DFT results

formula; space group; theory; result
rhombohedral BaAu₉In₂; R3̄m, rhombohedral; r2SCAN meta-GGA; "Drude plasma energy ħΩ_p 4.14 eV; vF,rms 6.65 ×10⁵ m/s; interconnect figure of merit ρλ 21.1 ×10⁻¹⁶ Ω m²; min. plasma freq. 3.87 eV; ωp,max 4.62 eV; ρ0λ along the best axis 17.3 ×10⁻¹⁶ Ω m²"
HgPtBr5; C2/c; r²SCAN+rVV10; ΔEf -0.39 eV/atom
La4In2O; I4/mmm; r2SCAN meta-GGA; ΔEf -1.25 eV/atom
tetragonal BaAg₆Ga₂; P4/mmm, tetragonal; r2SCAN meta-GGA; DOS(EF) 0.38 per eV per atom
orthorhombic Ag₂HgSnSe₂S₂; Fmm2, orthorhombic; r²SCAN+rVV10; "volume-specific absorption cross-section σ_abs/V of a small sphere in H₂O (400–700 nm) 8.4 μm²/μm³; volume-specific absorption cross-section σ_abs/V of a small sphere in H₂O (700–1350 nm) 2.9 μm²/μm³"
orthorhombic Mg₅HfIr₆; Cmmm, orthorhombic; r2SCAN meta-GGA; "reflection dip wavelength λ_dip 710 nm; reflectivity at the dip wavelength 48 %"
tetragonal Y₅Al₂Sn; I4/mcm, tetragonal; r2SCAN meta-GGA; net spin magnetic moment including spin–orbit interaction 0.71 μB per formula unit
Li3CaZn8; P3m1; r2SCAN meta-GGA; ρ × λ (worst axis) 19.5 ×10⁻¹⁶ Ω m²